First-principles data

r²SCAN+rVV10 gives a freestanding Hf<sub>0.5</sub>Zr<sub>0.5</sub>O<sub>2</sub> membrane with (211) faces and 5 cation layers, derived from the antipolar orthorhombic Pbca polymorph (cations ordered in alternating Hf and Zr planes, 8 H<sub>2</sub>O added to each face of the 90 Å² surface cell, Miller indices for a 10.0 × 5.2 × 5.1 Å cell) (remark: not checked against measurements; some molecules are loosely bound and turn easily; sensitive to the arrangement of H) an effective coordination number (ECoN) of cation layer 1 from the higher-vacuum-level surface of 6.7, an effective coordination number (ECoN) of cation layer 2 from the higher-vacuum-level surface of 6.8, an effective coordination number (ECoN) of cation layer 3 from the higher-vacuum-level surface of 6.9, an effective coordination number (ECoN) of cation layer 4 from the higher-vacuum-level surface of 6.8 and an effective coordination number (ECoN) of cation layer 5 from the higher-vacuum-level surface of 6.8.
r²SCAN+rVV10 gives a free-standing (110) film of 8 cation layers cut from tetragonal (P42/nmc) HfO2 (indexed on a 3.6 × 3.6 × 5.2 Å cell, in-plane lattice relaxed, with areas as cut, bare) (remark: not checked against measurements) an eff. coordination no., cation layer 1 from the surface, avg. of both faces of 4.8, an eff. coordination no., cation layer 2 from the surface, avg. of both faces of 6.3, an eff. coordination no., cation layer 3 from the surface, avg. of both faces of 7.0 and an eff. coordination no., cation layer 4 from the surface, avg. of both faces of 7.0.
r²SCAN+rVV10 gives a vacuum-separated ZrO<sub>2</sub> (110) slab containing 8 cation planes and constructed from the non-centrosymmetric orthorhombic structure (space group Pca2_1) (polar axis [001], F-substituted surfaces, 2 O per 37 Å² on each face exchanged for 2 F apiece) (remark: not checked against measurements) an eff. coordination no., cation layer 1 from the surface, avg. of both faces of 5.5, an eff. coordination no., cation layer 2 from the surface, avg. of both faces of 6.45, an eff. coordination no., cation layer 3 from the surface, avg. of both faces of 6.5 and an eff. coordination no., cation layer 4 from the surface, avg. of both faces of 6.6.